Simulation summary

The band of the bend of OH bonded to two Hf (mixed with the symmetric Hf-O stretch of OH bonded to two Hf; the 6th highest in wavenumber of 6 such; one mode per cell) at the reacting site after the step O-H* + TaCl5 → O-TaCl4* + HCl on hydroxylated monoclinic HfO2(-111) with terminal and bridging OH densities of 2.3 and 2.3 nm⁻² respectively (A_cell = 1.3 nm²) was studied in DFT-PBEsol (remark: such values missed their lab check in r2SCAN+rVV10; the product may have lower forms; less sure, as it couples to atoms that were held), where its harm. freq. equals 599 1/cm. The band of the symmetric C-H stretch of CH3 bonded to N (6 modes per cell) at the reacting site after the step C-H* + Hf(NMe2)4 → C-Hf(NMe2)3* + HNMe2 on diamond(111) with each topmost C atom bonded to one H atom (A_cell = 0.9 nm²) was studied in rev-vdW-DF2 (remark: the product may have lower forms), where its harmonic freq. (intensity-weighted avg.) equals 2844 1/cm. Within r²SCAN+rVV10, the band of the symmetric Si-Cl stretch of Cl bonded to Si (mixed with the skeletal bend at Si bonded to C, two Cl and O; one mode per cell) at the reacting site before the step O-H* + O-Si(nPr)Cl2* → (O)2Si(nPr)Cl* + HCl (earlier: Si(nPr)Cl3 binds at O-H and loses Cl as HCl) on amorphous SiO2 with 4.1 OH per nm² (1.5 nm² cell) (remark: such values missed their lab check in r2SCAN+rVV10; one small patch, and a learned potential made the glass; less sure, as it couples to atoms that were held) is found to have a harm. freq. of 507 1/cm and a harmonic frequency ω of the deuterated analog (D for H) of 486 1/cm. Within DFT-PBEsol, the band of the torsion of OH bonded to Si (2 modes per cell) at the reacting site after the step O-H* + HfCl4 → O-HfCl3* + HCl on Si(111) with a full monolayer of OH groups in on-top sites (A_cell = 1.2 nm²) (remark: an idealized termination; the product may have lower forms) is found to have a harmonic freq. (intensity-weighted avg.) of 535 1/cm. The magnesium-hydrogen pair (Mg_Al–H_i) in rhombohedral lanthanum aluminate (charge 0, C1 symmetry, local vibrational mode: the 2nd highest of 4, a bend or wag of H across its bond to O) was studied in DFT-r2SCAN (remark: may depend on the cell's size and k-points), where its harm. freq. equals 1294 1/cm and its ω_harm (defect H → D) equals 940 1/cm. Within rev-vdW-DF2, the band of the skeletal bend at CH bonded to two C and Pt (mixed with the skeletal bend at C bonded to three C and Pt; the lower in wavenumber of 2 such; one mode per cell) at the reacting site after the step Pt(MeCp)Me3 → Pt(MeCp)Me2* + Me* on Ru(0001), with a quarter layer of O in hcp hollows (2×2) (1.0 nm² cell) (remark: such values missed their lab check in r2SCAN+rVV10; the product may have lower forms) is found to have a harm. freq. of 289 1/cm. The band of the C-H stretch of CH bonded to two C and two Mo (mixed with the antisymmetric C-H stretch of CH3 bonded to C; one mode per cell) at the reacting site after the step Pt(MeCp)Me3 → Pt(MeCp)Me2* + Me* on bare Mo(110) (1.1 nm² cell) was studied in r²SCAN+rVV10 (remark: such values missed their lab check in r2SCAN+rVV10; other bonds also changed, which the equation doesn't show; the product may have lower forms), where its harm. freq. equals 3081 1/cm, its anharmonic vibrational frequency in the Morse approximation equals 2946 1/cm and its harmonic frequency ω of the deuterated analog (D for H) equals 2269 1/cm. Within rev-vdW-DF2, the band of the antisymmetric Si-N stretch of NH bonded to two Si (one mode per cell) on amorphous Si3N4 with 4.3 F and 4.3 NH per nm² (A_cell = 1.2 nm²) (remark: such values missed their lab check in r2SCAN+rVV10; one small patch, and a learned potential made the glass) is found to have a harm. freq. of 934 1/cm. Within r²SCAN+rVV10, the band of the Al-F stretch of F bonded to Al (one mode per cell) at the reacting site after the step MoF6 → MoF5* + F* on adsorbate-free α-Al2O3(0001) (A_cell = 1.4 nm²) (remark: such values missed their lab check in r2SCAN+rVV10; the product may have lower forms) is found to have a harm. freq. of 832 1/cm. The aluminum-arsenic pair (Al_Ge–As_Ge) in germanium (Ge) (at the measured lattice, charge 0, C3v symmetry, local vibrational mode: the 2nd highest of 2, mainly a stretch of As-Al) was studied in DFT-r2SCAN, where its harm. freq. equals 347 1/cm and its harmonic frequency calculated in the 64-atom host supercell with one k-point equals 347 1/cm. Within RPBE at r²SCAN's lattice, the copper-sulfur pair (Cu_Zn–S_O) in zinc oxide (ZnO) (charge +2, C1 symmetry, local vibrational mode: the highest of 3 found about its light atoms, mainly a stretch of O-S) (remark: its lab check passed, but had no case like this) is found to have a harm. freq. of 662 1/cm.